DFT results

DFT-HSE06 predicts that Al on B's site in h-BN [P63/mmc] (at the measured lattice, charge -1, spin 1/2, about Cs symmetry, nucleus: N with 3 B at 1.43 to 1.49 Å, 1.49 Å from the atom with the most spin, mean of 2 alike) (remark: this charge is never the stable one) has a ¹⁴N Fermi contact hyperfine constant of 9.99 MHz, a dipolar hyperfine coupling T of ¹⁴N (A∥ = A_iso + 2T) of 2.12 MHz, a ¹⁴N NQCC of -0.55 MHz, an EFG asymmetry parameter η of 0.72, a N↑ − N↓ in the atom's Voronoi cell of 0.044 electrons and a site-projected net spin of s character (PAW sphere) of 0.003 electrons. DFT-HSE06 predicts that a Zn_Al-V_Al pair in 2H-aluminum nitride (charge 0, spin 1, about Cs symmetry, nucleus: N with 3 Al at 1.88 to 1.90 Å, 3.55 Å from the atom with the most spin, mean of 2 alike) (remark: the ground state is unsure; may be spin-contaminated) has a ¹⁴N Fermi contact hyperfine constant of 12.9 MHz, a dipolar hyperfine coupling T of ¹⁴N (A∥ = A_iso + 2T) of 18.9 MHz, a ¹⁴N NQCC of 5.81 MHz, an EFG asymmetry parameter η of 0.03, a N↑ − N↓ in the atom's Voronoi cell of 0.848 electrons and a site-projected net spin of s character (PAW sphere) of 0.020 electrons. DD-PBE0 on HSE06 geometries gives Tc_Si in β-silicon nitride (charge +1, spin 1, about Cs symmetry, nucleus: N with 2 Si at 1.76 Å and 1 Tc at 1.92 Å, 1.92 Å from the atom with the most spin) a ¹⁴N Fermi contact hyperfine constant of -1.20 MHz, a dipolar hyperfine coupling T of ¹⁴N (A∥ = A_iso + 2T) of 2.86 MHz, a ¹⁴N NQCC of -1.55 MHz and a N↑ − N↓ in the atom's Voronoi cell of 0.140 electrons. DFT-HSE06 gives a B_Ga-Zn_Ga pair in wurtzite gallium nitride [P63mc, No. 186] (charge 0, spin 1/2, about C1 symmetry, nucleus: N with 4 Ga at 1.94 to 1.96 Å, 2.98 Å from the atom with the most spin) a ¹⁴N Fermi contact hyperfine constant of 4.82 MHz, a dipolar hyperfine coupling T of ¹⁴N (A∥ = A_iso + 2T) of 2.47 MHz, a ¹⁴N NQCC of -0.12 MHz, an EFG asymmetry parameter η of 0.33, a N↑ − N↓ in the atom's Voronoi cell of 0.043 electrons and a site-projected net spin of s character (PAW sphere) of 0.002 electrons.